Computed values

When Ag on Ir(100) in pseudomorphic registry is calculated with rev-vdW-DF2 (remark: the same calculation in r2SCAN+rVV10 missed its lab check on wetting), the layer 1 addition energy per atom, relative to the equilibrium bulk metal (negative: wets) is -0.50 eV, the film growth energy per atom for monolayer 2, referenced to the relaxed bulk metal is 0.00 eV, the film growth energy per atom for monolayer 3, referenced to the relaxed bulk metal is 0.04 eV, the Δγ = (E_ML/sub − E_sub − N E_bulk)/A is -1.08 J/m^2, the adsorption energy per atom of the first monolayer, free-atom reference (positive = exothermic) is 3.27 eV and the E_buried − E_overlayer per film atom, for the first monolayer under the top substrate layer is 1.59 eV.

We ran rev-vdW-DF2 on Co on Ni(100) in pseudomorphic registry (remark: the same calculation in r2SCAN+rVV10 missed its lab check on wetting) and found that its layer 1 addition energy per atom, relative to the equilibrium bulk metal (negative: wets) is 0.15 eV, its Δγ = (E_ML/sub − E_sub − N E_bulk)/A is 0.39 J/m^2, its adsorption energy per atom of the first monolayer, free-atom reference (positive = exothermic) is 5.02 eV and its E_buried − E_overlayer per film atom, for the first monolayer under the top substrate layer is -0.20 eV.